Simulation summary

- CeB2C [R-3m]: LDA depth of absorption at 30.4 nm by TDDFT 26.1 nm, depth of absorption at 58.4 nm by TDDFT 9.2 nm, reflectance at 30.4 nm by TDDFT 1.93 %, reflectance at 58.4 nm by TDDFT 8.2 %
- AlCl4Rb [I41/a, no. 88]: LDA depth of absorption at 30.4 nm by TDDFT 128.9 nm, depth of absorption at 58.4 nm by TDDFT 12.0 nm, reflectance at 30.4 nm by TDDFT 0.33 %, reflectance at 58.4 nm by TDDFT 6.2 %, depth of absorption at 30.4 nm over that at 58.4 nm 10.7
- B4LuOs [Cmmm, no. 65]: LDA depth of absorption at 30.4 nm by TDDFT 12.5 nm, depth of absorption at 58.4 nm by TDDFT 8.1 nm, reflectance at 30.4 nm by TDDFT 3.01 %, reflectance at 58.4 nm by TDDFT 24.9 %
- Al2MgO6Si [R3, no. 146]: LDA depth of absorption at 30.4 nm by TDDFT 22.5 nm, depth of absorption at 58.4 nm by TDDFT 5.5 nm, reflectance at 30.4 nm by TDDFT 1.02 %, reflectance at 58.4 nm by TDDFT 28.0 %